First-principles data

compound, symmetry, theory, remark, ΔHf [eV atom⁻¹]
ordered SbSi₀.₇₅Ge₀.₂₅S, I-42m, TM, doubtful: it includes the strain energy of another functional's geometry, 0.09